{"formula": "Cs3Na2SnP3", "sg": "Cmce, no. 64", "xc": "r2SCAN+rVV10", "Cs 5p PDOS per atom integrated over occupied states": 5.9, "cesium 5p band centre (filled states only, valence band top at zero) [eV]": -9.40, "Sn 5s PDOS per atom integrated over occupied states": 1.3, "tin 5s band centre (filled states only, valence band top at zero) [eV]": -7.53, "Sn 5p PDOS per atom integrated over occupied states": 2.3, "P 3p PDOS per atom integrated over occupied states": 4.4}
{"formula": "BaMgAl3", "sg": "I-4m2, no. 119", "xc": "r2SCAN", "Ba 5p PDOS per atom integrated over occupied states": 6.0, "normalized first moment of the occupied Ba 5p projected density of states about E_F [eV]": -13.40, "Al 3p PDOS per atom integrated over occupied states": 2.7, "normalized first moment of the occupied Al 3p projected density of states about E_F [eV]": -2.17}
{"formula": "Ba2CdUS5", "sg": "Cmc2_1, no. 36", "xc": "r2SCAN+rVV10", "Ba 5p PDOS per atom integrated over occupied states": 6.0, "barium 5p band centre (filled states only, valence band top at zero) [eV]": -13.01, "Cd 4d PDOS per atom integrated over occupied states": 10, "cadmium 4d band centre (filled states only, valence band top at zero) [eV]": -8.82, "U 6d PDOS per atom integrated over occupied states": 2.4, "U 5f PDOS per atom integrated over occupied states": 2.9}
{"formula": "Ti2FePd9", "sg": "P4/mmm", "xc": "r2SCAN", "Ti 3d PDOS per atom integrated over occupied states": 2.6, "normalized first moment of the occupied Ti 3d projected density of states about E_F [eV]": -2.59, "Fe 3d PDOS per atom integrated over occupied states": 6.3, "normalized first moment of the occupied Fe 3d projected density of states about E_F [eV]": -4.15, "Pd 4d PDOS per atom integrated over occupied states": 9.3, "normalized first moment of the occupied Pd 4d projected density of states about E_F [eV]": -3.08}